ordered Na0.5Li0.5AlSi2O6 [C2, No. 5] / r2SCAN (remark: doubtful: it includes the strain energy of another functional's geometry) / E_mix (ref. NaAlSi2O6 and LiAlSi2O6, both C2/c) 5.519 meV per atom